Calculated properties

crystal & space group & system & functional & remark & result \\
\hline
orthorhombic Sn$_{3}$SeS$_{3}$ & Cmcm & - & r2SCAN+rVV10 & metallic, and in good metals electrons carry most of the heat & ratio of bulk modulus to shear modulus 2.12; v$_{l}$ 3.79 km/s; sound velocity v$_{T}$ (shear mode) 2.04 km/s; Debye velocity 2.28 km/s; Debye characteristic temperature 233 K; minimum lattice thermal conductivity 0.51 W m-1 K-1 \\
orthorhombic Zr$_{2}$Ni$_{5}$Ir & Pbam & - & DFT (r2SCAN) & - & N_4d(E$_{F}$) of Zr in states/(eV·Zr atom) 0.14; N_3d(E$_{F}$) of Ni in states/(eV·Ni atom) 0.55; N_5d(E$_{F}$) of Ir in states/(eV·Ir atom) 0.60 \\
tetragonal TlInSe$_{2}$ & - & - & r2SCAN+SOC & - & spin splitting of the valence band 0.00 meV; valence-band linear Rashba/Dresselhaus spin-splitting coefficient 0.00 eV Å; SOC-induced conduction-band spin splitting 0.00 meV; SOC-induced spin-splitting parameter α (conduction band) 0.00 eV Å \\
monoclinic YPtZn$_{3}$ & P2$_{1}$/m & - & DFT (r2SCAN) & - & ρλ figure of merit along the worst transport axis 18.9 ×10⁻¹⁶ Ω m² \\
orthorhombic Y$_{3}$Sc$_{4}$Ir$_{4}$ & Immm & - & DFT (r2SCAN) & - & second-order elastic constant C$_{11}$ 135 GPa; second-order elastic constant C$_{12}$ 96.2 GPa; second-order elastic constant C$_{13}$ 95.5 GPa; second-order elastic constant C$_{22}$ 143 GPa; second-order elastic constant C$_{23}$ 78.6 GPa; second-order elastic constant C$_{33}$ 168 GPa \\
tetragonal MgRuSi$_{4}$ & I4/mcm & - & DFT (r2SCAN) & - & perceptual lightness L* 77; a* (CIELAB colour) 1; CIELAB yellow-blue coordinate b* 1; CIELAB chroma 1 \\
tetragonal CaPdAlSi$_{2}$ & I$\bar{4}$m2 & - & DFT (r2SCAN) & - & enthalpy of formation -0.66 eV atom⁻¹ \\
orthorhombic Ni$_{8}$Ga$_{2}$B & Immm & - & DFT (r2SCAN) & - & enthalpy of formation -0.19 eV atom⁻¹ \\
La3FeSn & Pm-3m & 119Sn Mössbauer spectrum & DFT (r2SCAN) & - & Sn isomer shift relative to CaSnO$_{3}$ or SnO$_{2}$ 1.80 mm/s; ΔE$_{Q}$(Sn) 0.00 mm/s \\
tetragonal Ca$_{2}$MgF$_{6}$ & P4$_{2}$/mnm & - & r2SCAN+SOC & - & spin splitting of the valence band 0.00 meV; valence-band linear Rashba/Dresselhaus spin-splitting coefficient 0.00 eV Å; SOC-induced conduction-band spin splitting 0.00 meV; SOC-induced spin-splitting parameter α (conduction band) 0.00 eV Å \\
rhombohedral Pb$_{2}$SeBr$_{2}$ & R$\bar{3}$m & - & hybrid DFT (HSE06) & - & computed energy band gap 2.00 eV \\
triclinic Cd$_{2}$P$_{2}$O$_{7}$·2H$_{2}$O & P$\bar{1}$ & - & DFT (r2SCAN) & - & hole mass 9° off the bc-plane normal 6.8 m0; hole effective mass at 19° from the c* axis 14 m0 \\
CrN & F-43m & - & DFT (r2SCAN) & - & imaginary part of the interband dielectric function at 3 eV 8.2; imaginary part of the interband dielectric function at 5 eV 3.5 \\
tetragonal SrTi$_{2}$Nb$_{2}$O$_{6}$ & P4/mmm & - & r2SCAN+U & - & average volume per atom 12.2 Å^3/atom \\
tetragonal Ca$_{2}$CuZn$_{4}$Ga$_{3}$ & P$\bar{4}$m2 & - & DFT (r2SCAN) & - & intraband plasma frequency 5.83 eV; rms Fermi velocity ⟨v_F²⟩^(1/2) 7.63 ×10⁵ m/s; figure of merit ρ$_{0λ}$ 11.7 ×10⁻¹⁶ Ω m²; minimum plasma frequency 5.27 eV; ħω_p (max) 6.09 eV; resistivity–mean free path product along the best axis 10.2 ×10⁻¹⁶ Ω m² \\
trigonal Ba$_{3}$Tm$_{2}$ReO$_{9}$ & P$\bar{3}$m1 & - & DFT (r2SCAN) & - & zz component of the Re electric-field-gradient tensor in its principal axis system -20.8 ×10²¹ V/m²; (V$_{xx}$ − V$_{yy}$)/V$_{zz}$ at the Re site 0.00; magnitude of the Re quadrupole coupling constant 976 MHz; frequency of the uppermost Re NQR line 293 MHz \\
Mg2NiNb2O8 & C2/c & - & hybrid DFT (HSE06) & - & computed energy band gap 4.52 eV \\
half-Heusler LuNiBi & F$\bar{4}$3m & - & r2SCAN shifted to the HSE06 gap+SOC & - & optical absorption coefficient for vertical transitions at a wavelength of 589 nm 42 per μm; theoretical maximum power conversion efficiency of a 0.5 μm thick solar cell from direct absorption 0.3 % \\
orthorhombic Mg$_{5}$AgGa$_{6}$ & Immm & - & DFT (r2SCAN) & - & small-sphere absorption in water over the 400–700 nm range 8.2 μm²/μm³; small-sphere absorption in water over the 700–1350 nm range 2.3 μm²/μm³ \\
tetragonal LaScAs & P4/nmm & - & r2SCAN+rVV10 & - & N_5d(E$_{F}$) of La in states/(eV·La atom) 0.32; N_4f(E$_{F}$) of La in states/(eV·La atom) 0.066; N_3d(E$_{F}$) of Sc in states/(eV·Sc atom) 0.76; N_4s(E$_{F}$) of As in states/(eV·As atom) 0.011; N_4p(E$_{F}$) of As in states/(eV·As atom) 0.066 \\
trigonal BaZnOTe & P3m1 & - & r2SCAN+rVV10 & - & second-order elastic constant C$_{11}$ 97.1 GPa; second-order elastic constant C$_{12}$ 45.4 GPa; second-order elastic constant C$_{13}$ 31.7 GPa; second-order elastic constant C$_{33}$ 57.6 GPa; second-order elastic constant C$_{44}$ 22.5 GPa; second-order elastic constant C$_{14}$ -11.6 GPa \\
LiSc2Br6 & C2/c & - & r2SCAN+rVV10 & - & mean Li Bader volume 3.9 Å3; mean Sc Bader volume 11.3 Å3; mean Br Bader volume 36.0 Å3 \\
TaVMn2Ir2Al2 & P-4m2 & - & DFT (r2SCAN) & - & onset of interband transitions 0.83 eV; solar absorptance α$_{s}$ (opaque) 44 %; luminous transmittance of a 10 nm thick film 11 %; hyperbolic window width 0.00 eV; average interband contribution to Im(ε) in the 800–2500 nm range 5.6 \\
trigonal Ba$_{2}$Pt$_{4}$InSn & P$\bar{3}$m1 & - & DFT (r2SCAN) & - & imaginary part of the interband dielectric function at 3 eV 6.5; imaginary part of the interband dielectric function at 5 eV 5.1 \\